Computed values

Calculations on Sc4Au3Cu (P4/mmm, #123) with PBEsol yield a DOS within ~0.4 eV of E_F of 0.847 states/eV per atom.
With PBEsol, we obtain for Nb5Se4 (I4/m, #87) a DOS within ~0.4 eV of E_F of 0.538 states/eV per atom.
With r²SCAN+rVV10, we obtain for B27-titanium monoboride a DOS within ~0.4 eV of E_F of 0.486 states/eV per atom.
Calculations on Ca5Ir3O12 (P-62m) with LDA yield a DOS within ~0.4 eV of E_F of 0.542 states/eV per atom.